| compound | symmetry | case | functional | remark | isotropic ²⁹Si hyperfine coupling a [MHz] | axial ²⁹Si hyperfine coupling b (A∥ = a + 2b) [MHz] |
|---|---|---|---|---|---|---|
| diamond cubic Si | Fd$\bar{3}$m | Mn in an interstitial position ($\mathrm{Mn_{i}}$), charge +1, spin 2, about C3v symmetry, nucleus: Si with 4 Si at 2.35 to 2.43 Å and 1 Mn at 2.40 Å, 2.4 Å from the atom with the most spin | HSE06 | the isotropic part lacks core polarization | 15.0 | 1.38 |